According to HSE06+D3, KO2 in Immm, No. 71 has a theoretical E_g (direct) of 2.64 eV, a calculated density of 2.36 g/cm3 and a formation energy with respect to competing phases of -108 meV atom⁻¹. In experiments on KO2 (tetragonal, I4/mmm), the density is 2.16 g/cm³.